Simulation summary

When the Cu-F complex (substitutional Cu and off-center substitutional F on two Ru sites) in ruthenium (Ru) (P6_3/mmc, No. 194) (96-atom host supercell) is calculated with r²SCAN (remark: this method missed its lab check on indium's pairs in Cu and Ag; may include binding to the vacancy beside F), the E_b of the most stable configuration found (E_b > 0 for attraction) is 0.511 eV. We ran DD-RSH-CAM on a Sn dopant on a Te site in Bi1 Sb1 Te3 (P2/m, No. 10) (ordered alloy, site 2n, 1 × Sb + 2 × Bi at ⟨d⟩ = 3.04 Å) and found that its d_NN(Sn–Te) at q = +2 is 2.94 Å, its off-center distance of the Sn dopant, charge state +2 is 0.93 Å, its d_NN(Sn–Sb) at q = 0 is 3.00 Å, its off-center distance of the Sn dopant, charge state 0 is 0.42 Å, its d_NN(Sn–Sb) at q = -2 is 3.02 Å and its off-center distance of the Sn dopant, charge state -2 is 0.46 Å.